| Formula | Space group | Case | Functional | Atomic volume [Å3/atom] |
|---|---|---|---|---|
| In2Ga4AlP7 | R3m | at 1.5 GPa | HSE06 | 21 |